[r²SCAN on HSE06 geometries] AlN, zirconium-oxygen pair (Zr(Al)–O(N)), charge +1, spin 1/2, about Cs symmetry, nucleus: O with 3 Al at 1.88 to 1.92 Å and 1 Zr at 2.20 Å, part of the defect, 2.2 Å from the atom with the most spin (remark: in a test radical the isotropic part was over 25% off the all-electron value): ¹⁷O A_iso = -11.5 MHz, A_dip(¹⁷O) (A∥ = A_iso + 2A_dip) = -5.84 MHz
[LDA on r²SCAN+rVV10 geometries] polar Pca2_1 Hf0.5Zr0.5O2(001) slab between the (110) faces of two rhodium electrodes shorted together, 8 cation layers, ordered cation arrangement, fcc rhodium pseudomorphic to the film, single ferroelectric domain, abrupt junctions, P relative to centrosymmetric cubic fluorite (remark: the same calculation in r2SCAN+rVV10 missed its lab check; includes any change in the interface's bonding): n-type SBH difference between polarization states (away from minus toward the electrode) = -0.39 eV
[r2SCAN] CoAl (Pm-3m), cleavage on the (211) plane, cut between atomic planes 1.15 Å apart, with Co and Al outermost on both sides: number of broken bonds per unit area = 82.2 per nm², constrained (uniaxial-strain) modulus M normal to the plane = 402 GPa
[PBEsol ΔSCF on r²SCAN+rVV10 geometries] TiSi2(001) (Strukturbericht C54, clean surface), Cl atom (in CH3Cl2Si; bonded to Si, and to Ti of the surface; one of 2 alike) of reacted SiMeCl3 (split into CH3Cl2Si (on Si and Ti) and Cl (on Ti)), coverage = 0.64/nm2 (remark: not checked against measurements; the thin slab distorts; the surface is metastable, as it has a lower form; other products may be lower): core-level Cl 2p3/2 binding-energy shift (relative to Cl bonded to Si in gaseous SiMeCl3, after adding the adsorbate-free surface's work function) = -2.30 eV
[r²SCAN+rVV10] 4H-SiC(11-20) with all other sites capped by H, reaction N2(g) → N2* (addition to dangling bonds; one N atom bonds to each site) at two top atoms that face each other across a trough (bare Si and bare C), lateral cell area of 1.07 nm² (remark: not checked against measurements): reaction energy ΔE, separated reactants → product = -0.58 eV
[RPBE//rev-vdW-DF2] the reaction Ir(EtCp)(CO)2* → Ir(CO)2* + (EtCp)* on Ir(111) precovered with 5.6 CO per nm², 1.61 nm² cell (remark: the reactant is unbound in this method, so this means little): activation barrier relative to the adsorbed reactant = 0.71 eV
[r²SCAN+rVV10] unmodified β-Mo2N(001) surface, etch step *NH2 + *NH → *N + NH3(g) (NH3 forming from NH2 and a neighbouring NH; once the site has reacted with 3 HCl), A = 1.44 nm² per surface cell (remark: not checked against measurements; other bonds change too; r2SCAN+rVV10's magnetism here may be an artefact; the initial surface may have a lower form; the surface is metastable, as it has a lower form): ΔE to separated products, best site found = 1.65 eV
[r²SCAN with half a core hole] amorphous oxide of In and Zn in the atomic ratio 5:1, O atom (neighbours Zn at 1.93 Å (which has 4 O), In at 2.05 Å (5 O), In at 2.13 Å (6 O)), quenched structure 5, no defects, broadening of 1 eV, energy axis shifted so the ZnO peak matches experiment (remark: not checked against measurements; a learned potential made the glass): O K-edge absorption cross section at the 1st of 3 peaks = 1.09 Mb, absolute height of the 2nd of 3 peaks in the oxygen K-edge absorption spectrum = 0.93 Mb, absolute height of the 3rd of 3 oxygen K-edge absorption peaks = 0.83 Mb
[r²SCAN+rVV10] fluorinated β-Ga2O3(010), θ(F) = 11.6 nm⁻², ligand transfer F* + SiH2Cl2 → Cl* + SiH2FCl, which hands Cl to a top Ga atom (originally bonded to 3 F and 2 O), A = 1.37 nm² per surface cell (remark: not checked against measurements; the surface is metastable, as it has a lower form): energy of the lowest-energy bound state located relative to the separated reactants = -1.74 eV
[DD-PBE0 on HSE06 geometries] C (Fd-3m), Ru on C's site, charge -1, spin 1/2, about C3v symmetry, nucleus: C with 4 C at 1.54 to 1.56 Å, 3.1 Å from the atom with the most spin, mean of 3 alike: A_iso(¹³C) = 9.30 MHz, ¹³C anisotropic hyperfine parameter b (A∥ = a + 2b) = 0.53 MHz, integrated spin magnetization in the atom's Voronoi volume = 0.004 electrons
[r2SCAN] a-In–Ga–Zn–O with cation ratio In:Ga:Zn = 1:3:6, O atom (bonded to 2 Ga and 1 Zn at 1.85 to 1.93 Å), quenched, defect-free, sample ID 5 (remark: such values missed their lab check; a learned potential made the glass): ¹⁷O quadrupolar coupling constant C_Q = 4.39 MHz, ηQ = 0.41
[PBE0-D3(BJ)/SMD//B3LYP-D4 with no outer waters] aqueous complexation of the [Ru(C2H4NO2)2(H2O)2]⁺ cation by the C2H4NO2⁻ anion to produce [Ru(C2H4NO2)3] + 2 H2O, ligand, in any protonation state: glycinate (remark: the same calculation in ωB97M-V/SMD missed its lab check; the method's mean absolute error on like measurements is 10.0 log units): binding constant expressed as log10 K at 25 °C = 20.3